Calculated properties

When the electron-attachment-induced fragmentation of vapor-phase SiH2ClBr into SiH2Cl⁻ and neutral Br is calculated with ωB97M-V//ωB97X-D3(BJ) (remark: not checked against measurements), the thermochemical threshold energy at 0 K is 2.04 eV.